DFT results

r²SCAN, for its lowest face run on Sr2N (P-3m1) finished: specific surface energy = 0.40 J/m², work function = 3.33 eV